Crystal; Case; Functional; Remark; Isotropic hyperfine parameter a for ¹⁷O [MHz]; Oxygen-17 anisotropic hyperfine constant b, defined by A∥ = a + 2b [MHz]; ¹⁷O NQCC [MHz]; Spin density integrated over the atom's Voronoi cell [electrons]
m-HfO2; (N_i + Si_Hf) complex, charge 0, spin 1/2, about C1 symmetry, nucleus: O with 1 Si at 1.68 Å and 2 Hf at 2.14 to 2.20 Å, 2.68 Å from the atom with the most spin; DD-PBE0 on HSE06 geometries; this charge is never the stable one; -4.21; -2.37; -3.71; 0.013